DFT results

When MoMn3AlAs4 (space group Pm) is calculated with r²SCAN+rVV10 (remark: the magnetic order is undecided), the magnetic moment is 0.38 μB/atom.
When La2I2Br (space group C2/m, no. 12) is calculated with r²SCAN+D4, the magnetic moment is 0.00 μB/atom.
We ran r2SCAN on Mg3InN3 (space group R3m, no. 160) and found that its magnetic moment is 0.00 μB/atom.
We ran r²SCAN+U on Cu2NiF8 (space group P21, no. 4) and found that its magnetic moment is 0.00 μB/atom.